Calculated properties

Compound, Symmetry, System, Method, Computed band gap [eV], measured
BaNiO6Te, "P312, #149", -, HSE06, 3.19, -
Li2SeO4 (lithium selenate), "Fddd, #70", -, HSE06, 5.94, -
NiAl3, Pnma, -, r2SCAN, 0.00, "band gap 0 eV (metallic, no gap)"
KIO3 (potassium iodate), "R3c, #161", -, G0W0 with spin-orbit coupling, 5.11, "KIO3 (P1): optical gap 4.02 eV (single crystal, 298 K, optical absorption edge)"
Ca2SnSe3, Imm2, start: r²SCAN, GW (G0W0@r²SCAN), 2.04, -
KAu(IO3)4, P-1, -, HSE06, 3.13, -
MgBr2 (magnesium dibromide), "P-3m1, #164", -, r²SCAN+rVV10, 5.12, band gap 8.2 eV
SrSn2S3, P-3m1, -, HSE06, 0.99, -
LiNbCl6 (lithium hexachloroniobate), "R-3, #148", -, HSE06, 3.13, -
YNiBi, P4/nmm, -, r²SCAN+rVV10, 0.00, -
F6PdZn, "R-3, #148", -, r²SCAN+rVV10, 2.20, -
CNTh2, "I41/amd, #141", -, r2SCAN, 0.00, -
F3InSn, "P-1, #2", -, HSE06, 2.64, -
CoNiSb, "Cmcm, #63", -, r2SCAN, 0.00, -
ILu2Ni2, "P63/mmc, #194", -, r²SCAN+rVV10, 0.00, -
LuCBr, C2/m, -, r²SCAN+rVV10, 0.00, -